* CaV2O5 [P21/m], Bi substituting for Ca, 1 in 4: SCAN (remark: doubtful) total spin moment per cell 0.045 μ_B, highest spin moment of any atom 1.211 μ_B
* LiCa2AgCl6 [R3, no. 146], neutral calcium vacancy defect (v_Ca) (site 2 of 2), supercell of 30 atoms: HSE (remark: doubtful) total spin moment per cell 2 μ_B
* LaAuOS [Cmme, no. 67], neutral oxygen vacancy defect (v_O), supercell of 32 atoms: r²SCAN (remark: doubtful: the moment doesn't fit the electron count, so bands are partly filled on this k-mesh) total spin moment per cell 0.673 μ_B, highest spin moment of any atom 0.036 μ_B
* Ag3VSe4 [P-43m, no. 215], neutral silver self-interstitial (Ag_i), supercell of 32 atoms: GGA-PBEsol total spin moment per cell 1 μ_B, highest spin moment of any atom 0.309 μ_B